Computed values

At the r²SCAN level, Mg₄Ir₂InSn (space group P-6m2) shows an electron occupation of the 5d subshell per iridium atom of 8.5, a mean energy of the filled iridium 5d states measured from the Fermi level of -2.42 eV, an electron occupation of the 5s subshell per indium atom of 1.4, a mean energy of the filled indium 5s states measured from the Fermi level of -6.03 eV, an electron occupation of the 5p subshell per indium atom of 2.8 and a mean energy of the filled indium 5p states measured from the Fermi level of -2.99 eV. At the r²SCAN level, LaAsO (space group P2₁/m) shows an electron occupation of the 5d subshell per lanthanum atom of 1.3, a mean energy of the filled lanthanum 5d states measured from the Fermi level of -3.95 eV, an electron occupation of the 4f subshell per lanthanum atom of 0.2, a mean energy of the filled lanthanum 4f states measured from the Fermi level of -3.14 eV, an electron occupation of the 4s subshell per arsenic atom of 1.7 and a mean energy of the filled arsenic 4s states measured from the Fermi level of -10.77 eV. According to r2SCAN+U, KCu₂InF₈ (space group I422) has an electron occupation of the 5p subshell per indium atom of 0.5, a centre of gravity of the occupied In 5p states with respect to the top of the valence band of -3.33 eV, an electron occupation of the 2p subshell per fluorine atom of 5.7 and a centre of gravity of the occupied F 2p states with respect to the top of the valence band of -2.06 eV. According to r²SCAN, La3Zn3Sn2 (space group Cmcm) has an electron occupation of the 5d subshell per lanthanum atom of 2.3, a mean energy of the filled lanthanum 5d states measured from the Fermi level of -1.60 eV, an electron occupation of the 4f subshell per lanthanum atom of 0.1, a mean energy of the filled lanthanum 4f states measured from the Fermi level of -1.26 eV, an electron occupation of the 3d subshell per zinc atom of 9.9 and a mean energy of the filled zinc 3d states measured from the Fermi level of -7.19 eV. According to r2SCAN+rVV10, KLiSeCl6 (space group P312) has an electron occupation of the 3p subshell per potassium atom of 6.0, a centre of gravity of the occupied K 3p states with respect to the top of the valence band of -11.28 eV, an electron occupation of the 4p subshell per selenium atom of 2.9, an electron occupation of the 3p subshell per chlorine atom of 5.4 and a centre of gravity of the occupied Cl 3p states with respect to the top of the valence band of -1.31 eV. According to r²SCAN, Hf2FeRu (space group P4/mmm) has an electron occupation of the 5d subshell per hafnium atom of 3.0, a mean energy of the filled hafnium 5d states measured from the Fermi level of -2.61 eV, an electron occupation of the 3d subshell per iron atom of 6.9, a mean energy of the filled iron 3d states measured from the Fermi level of -1.53 eV, an electron occupation of the 4d subshell per ruthenium atom of 7.4 and a mean energy of the filled ruthenium 4d states measured from the Fermi level of -2.84 eV. At the r²SCAN level, Cu2HfGa (space group P63/mmc) shows an electron occupation of the 4p subshell per gallium atom of 2.8 and a mean energy of the filled gallium 4p states measured from the Fermi level of -3.24 eV. According to r²SCAN, Sr₂MnCu₃Ge₄ (space group P-4m2) has an electron occupation of the 4p subshell per germanium atom of 3.4 and a mean energy of the filled germanium 4p states measured from the Fermi level of -2.67 eV.